* perovskite potassium nickel trifluoride, +1.5% (001) biaxial strain: WC theoretical band gap 1.34 eV [experiment: unstrained KNiF3 (cubic perovskite, Pm-3m): band gap 6.2 eV (approximate value)]
* MoW3Te8 (Imm2), +2% biaxial strain in the (010) plane: LAK theoretical band gap 0.79 eV
* trigonal S2 Se4 Ta2 Ti1 (P3m1, #156): vdW-DF3-opt1 theoretical band gap 0.00 eV
* monoclinic Cu1 Mn1 Na1 Se2 (Cm, #8), +0.8% (001) biaxial strain: r2SCAN meta-GGA theoretical band gap 1.12 eV